Calculated properties

r2SCAN predicts that the (S(O)–Zn(Ga)) defect complex in monoclinic Ga2O3 (charge state -1, O site with 3 Ga neighbours at 1.84–1.94 Å and Ga site with 4 O neighbours at 1.84–1.87 Å) (remark: such values missed their lab check, which had only other elements) has a Ga 2p core-electron binding energy shift ΔCEBE referenced to defect-free bulk (initial-state model, mean of 2 atoms at a distance of 2.9 Å from the defect centre) of -0.15 eV, a Ga 2p core-electron binding energy shift ΔCEBE referenced to defect-free bulk (initial-state model, mean of 2 atoms at a distance of 3.1 Å from the defect centre) of -0.44 eV and a Ga 2p core-electron binding energy shift ΔCEBE referenced to defect-free bulk (initial-state model, mean of 2 atoms at a distance of 3.7 Å from the defect centre) of -0.27 eV. r2SCAN gives In on Ga's site next to a vacancy of N in wurtzite GaN in P63mc (charge +3) (remark: such values missed their lab check, which had only other elements) a Ga 2p core-electron binding energy shift ΔCEBE referenced to defect-free bulk (initial-state model, mean of 2 atoms at a distance of 2.9 Å from the defect centre) of 2.08 eV, an initial-state Ga 2p BE shift vs. pristine bulk (one atom, 3.0 Å from defect center) of 1.98 eV, a Ga 2p core-electron binding energy shift ΔCEBE referenced to defect-free bulk (initial-state model, mean of 2 atoms at a distance of 3.8 Å from the defect centre) of 0.92 eV and a Ga 2p core-electron binding energy shift ΔCEBE referenced to defect-free bulk (initial-state model, mean of 2 atoms at a distance of 4.0 Å from the defect centre) of 0.95 eV. r2SCAN gives the (S(As)–V(Ga)) defect complex in CuAu-type GaInAs2 (alternating In and Ga (001) planes (real alloy largely random), charge state -2) (remark: such values missed their lab check, which had only other elements; one k-point can split like atoms by about 0.3 eV) an initial-state Ga 2p BE shift vs. pristine bulk (one atom, 5.3 Å from defect center) of -0.64 eV. r2SCAN gives O on P's site next to Si on Ga's site in zinc-blende GaP in F-43m (charge 0) (remark: such values missed their lab check, which had only other elements; one k-point can split like atoms by about 0.3 eV) an initial-state Ga 2p BE shift vs. pristine bulk (one atom, 4.0 Å from defect center) of 0.13 eV, an initial-state P 2p BE shift vs. pristine bulk (one atom, 4.4 Å from defect center) of 0.12 eV, an initial-state Ga 2p BE shift vs. pristine bulk (one atom, 5.1 Å from defect center) of 0.29 eV and an initial-state Ga 2p BE shift vs. pristine bulk (one atom, 5.7 Å from defect center) of -0.23 eV.